DFT results

Compound; Case; Method; d(H–S) at the defect (64-atom host supercell, 1 k-point) [Å]
zinc-blende ZnS; Hᵢ-V_Zn, charge state -1, C_3v symmetry; HSE06 at r2SCAN's lattice; 1.357